Nb5WCo4 (P4/mmm) | DFT-r2SCAN | a-axis lattice constant 3.202 angstrom | c-axis length 14.25 angstrom | density 10.05 g/cm^3 | avg. NN distance rNN 2.662 angstrom | minimum first-shell distance around W 2.757 angstrom | longest W–neighbour distance in the first coordination sphere 3.202 angstrom
ReTe2Cl12 (P-1) | r2SCAN+rVV10 | a-axis lattice constant 6.455 angstrom | lattice constant b 6.907 angstrom | c-axis length 10.56 angstrom | density 3.587 g/cm^3 | avg. NN distance rNN 2.345 angstrom | minimum first-shell distance around Re 2.356 angstrom